Computed values

Task: estimate the DFT-r2SCAN result for TiSnGe2O8 (Immm).
Answer: hole effective mass m_h* harmonically averaged over directions 1.533 m₀ and energy of mixing ΔE_mix (reference states: SnGeO4 and TiGeO4, both in space group Cmmm) 16.71 meV atom⁻¹

Q: What does DFT-PBEsol give for CdSbO2Cl (P2_1/m)?
A: The hole effective mass m_h* harmonically averaged over directions is 1.117 m₀, the G_H is 19.31 GPa, the VRH-averaged elastic modulus E is 52.00 GPa, the Poisson's ratio from the Hill-averaged bulk and shear moduli is 0.346 and the speed of sound (longitudinal, polycrystalline) is 3.815 km s⁻¹.

Q: What does DFT-r2SCAN give for Bi2I5Br (P1)?
A: The hole effective mass m_h* harmonically averaged over directions is 1.058 m₀.

Task: estimate the mTASK result for CaBi2O6 (P-31m).
Answer: hole effective mass m_h* harmonically averaged over directions 4.028 m₀

Q: What does vdW-DF3-opt1 give for InSeO3F (P-1)?
A: The hole effective mass m_h* harmonically averaged over directions is 1.809 m₀.

Q: What does LDA+U give for ZnGa2S2Te2 (P1)?
A: The hole effective mass m_h* harmonically averaged over directions is 0.280 m₀.

Q: What does r2SCAN+rVV10 give for MgS (Cm)?
A: The hole effective mass m_h* harmonically averaged over directions is 0.772 m₀.

Q: What does PBEsol+D3(BJ) give for K2SCl6 (Fm-3m)?
A: The hole effective mass m_h* harmonically averaged over directions is 1.494 m₀.

Task: estimate the DFT-PBEsol result for BeZn3S4 (P-43m).
Answer: hole effective mass m_h* harmonically averaged over directions 0.453 m₀, G_H 40.21 GPa, VRH-averaged elastic modulus E 103.9 GPa, C11 117.4 GPa, C12 65.86 GPa and C44 54.19 GPa

Q: What does DFT (LDA) give for a 2D sheet of ZrSSe (Pmn2_1) (1 monolayer)?
A: The hole effective mass m_h* harmonically averaged over directions is 0.178 m₀.

Q: What does DFT-PBEsol give for TlAgMnSnBr6 (R3)?
A: The hole effective mass m_h* harmonically averaged over directions is 0.751 m₀, the largest on-site spin moment is 4.330 μ_B, the magnetocrystalline anisotropy energy E_MCA (positive favors an easy axis) is -0.012 meV atom⁻¹, the MAE density (easy axis if positive) is -0.066 MJ/m³, the m_L (most magnetic element) is 0.013 μ_B and the energy of mixing ΔE_mix (reference states: Tl2MnSnBr6 and Ag2MnSnBr6, both in space group R-3) is 21.16 meV atom⁻¹.

Task: estimate the DFT (LDA) result for PtS2Cl2 (C2/m) (remark: doubtful).
Answer: hole effective mass m_h* harmonically averaged over directions 0.457 m₀

Task: estimate the MS0 result for Cd2Be4Se5S (P1).
Answer: hole effective mass m_h* harmonically averaged over directions 0.466 m₀

Q: What does optB88-vdW give for Sn4PtS8Se2 (Cm)?
A: The hole effective mass m_h* harmonically averaged over directions is 0.398 m₀.

Task: estimate the DFT-HSE06 result for RbK3Na2Li2Te4 (Fmm2) (remark: doubtful).
Answer: hole effective mass m_h* harmonically averaged over directions 0.735 m₀

Task: estimate the r2SCAN+rVV10 result for a 2D sheet of PtTeCl2 (P-1) (1 monolayer).
Answer: hole effective mass m_h* harmonically averaged over directions 1.599 m₀

Task: estimate the r2SCAN+D3(BJ) result for a 2D sheet of Bi2Sb4SeTe8 (C2/m) (2L).
Answer: hole effective mass m_h* harmonically averaged over directions 0.626 m₀

Q: What does DFT-PBEsol give for K2Al2SeSTe2 (C2) (remark: doubtful: two programs disagree under PBEsol)?
A: The hole effective mass m_h* harmonically averaged over directions is 1.249 m₀.

Task: estimate the DFT-HSE06 result for Rb4ZnCdPbSn (Cm).
Answer: hole effective mass m_h* harmonically averaged over directions 0.959 m₀

Q: What does DFT-r2SCAN give for BeCuGaSe3 (Cm) (remark: doubtful)?
A: The hole effective mass m_h* harmonically averaged over directions is 0.875 m₀.

Q: What does r2SCAN+D4 give for Cs2CaCl2I2 (I4/mmm)?
A: The hole effective mass m_h* harmonically averaged over directions is 1.279 m₀.

Task: estimate the DFT-r2SCAN result for Cu2CdGeS3Te (Cm).
Answer: hole effective mass m_h* harmonically averaged over directions 0.331 m₀

Task: estimate the DFT-PBEsol result for Zn5CdBe2S4Te4 (Cm).
Answer: hole effective mass m_h* harmonically averaged over directions 0.271 m₀ and energy of mixing ΔE_mix (reference states: Cd3BeS2Te2 and Zn3BeS2Te2, both in space group Pm) -0.233 meV atom⁻¹

Q: What does BLYP give for Cs2SrSn2S4 (C2/m)?
A: The hole effective mass m_h* harmonically averaged over directions is 0.716 m₀.